Computed values

an isolated Ru adatom at the A step of stepped Ru(0001), the step having a square microfacet and Co in every third edge site was studied in RPBE (remark: functionals disagree on its spin; the added element's arrangement is assumed), where its energy at the lower step edge relative to the terrace equals -0.900 eV.

Within r²SCAN+rVV10, the band of the umbrella of CH3 bonded to Si (one mode per cell) at the reacting site after the step SiH3CH3(g) → SiH2CH3* + H* (at neighbouring atoms of two dimers in one row (bare Si and bare Ge)) on silicon (001) (clean, 2x1 reconstruction) (simulation cell of 2.4 nm²) (remark: not checked against measurements; the product may have lower forms) is found to have an infrared band strength per cell for out-of-plane polarisation of 2.1 km/mol.